crystal & case & functional & remark & ¹⁷O quadrupolar coupling constant C_Q [MHz] & EFG asymmetry parameter η \\
\hline
amorphous InGaZnO4 (cooled at 270 K/ps) & O atom (bonded to 1 In, 1 Ga and 1 Zn; 3.97 Å from the defect) at interstitial H (charge -1; as a hydroxyl; nearest metals Zn at 2.6 Å, In at 2.7 Å, In at 2.7 Å, In at 2.7 Å and In at 2.9 Å) & DFT (r2SCAN) & such values missed their lab check; a learned potential made the glass; it may ionize in a larger cell; metals trap two of the electrons, and in HSE06 such forms are almost never as stable as charge +1 & -4.98 & 0.80 \\